{"compound": "amorphous Hf74Ti15Sc11 oxide", "method": "r2SCAN+rVV10", "remark": "a learned potential made the glass", "density ρ [g/cc]": 8.232, "Young's modulus [GPa]": 157, "mean coordination of the cations": 6.33, "mean bond length ⟨d⟩ [Å]": 2.087, "E_form [eV atom⁻¹]": -3.68}
{"compound": "amorphous Hf0.7Ba0.3O1.7", "method": "r2SCAN with HSE06's shift", "remark": "a learned potential made the glass", "calculated Tauc gap [eV]": 5.39, "real part of the refractive index at 633 nm": 1.956}
{"compound": "amorphous Ta0.29Zr0.25Hf0.23Si0.23O2.15", "method": "r2SCAN+rVV10", "remark": "a learned potential made the glass", "density ρ [g/cc]": 6.244, "Young's modulus [GPa]": 95.9, "mean coordination of the cations": 5.55, "mean bond length ⟨d⟩ [Å]": 1.991, "E_form [eV atom⁻¹]": -3.29}
{"compound": "amorphous Al56Si44 oxynitride with 14% N", "method": "DFT-r2SCAN", "remark": "a learned potential made the glass", "static dielectric constant": 6.86}
{"compound": "glassy (TiO2)0.782(Nb2O5)0.149(SiO2)0.069", "method": "r2SCAN with HSE06's shift", "remark": "a learned potential made the glass", "calculated Tauc gap [eV]": 4.01, "real part of the refractive index at 633 nm": 2.300}
{"compound": "amorphous Si70B30 oxynitride with 25% N", "method": "r2SCAN+rVV10", "remark": "a learned potential made the glass", "density ρ [g/cc]": 2.325, "Young's modulus [GPa]": 89.2, "mean coordination of the cations": 3.68, "mean bond length ⟨d⟩ [Å]": 1.597, "E_form [eV atom⁻¹]": -2.31}
{"compound": "amorphous Nb59Zr41 oxide", "method": "DFT-r2SCAN", "remark": "a learned potential made the glass", "static dielectric constant": 22.2}
{"compound": "amorphous Si0.95K0.05O1.93", "method": "DFT-r2SCAN", "remark": "a learned potential made the glass", "static dielectric constant": 4.09}
{"compound": "amorphous Ge0.39Te0.39S0.22", "method": "r2SCAN with HSE06's shift", "remark": "a learned potential made the glass; this method failed a lab check: Tauc gap, between like materials", "calculated Tauc gap [eV]": 0.621}
{"compound": "amorphous Si0.42Se0.37Ge0.21", "method": "r2SCAN with HSE06's shift", "remark": "a learned potential made the glass", "real part of the refractive index at 1550 nm": 3.164}
{"compound": "amorphous Sb0.38Se0.36Te0.2Ag0.06", "method": "DFT-r2SCAN", "remark": "a learned potential made the glass", "static dielectric constant": 34.5}
{"compound": "amorphous Se0.58Ge0.32Ga0.1", "method": "r2SCAN with HSE06's shift", "remark": "a learned potential made the glass", "real part of the refractive index at 1550 nm": 2.865}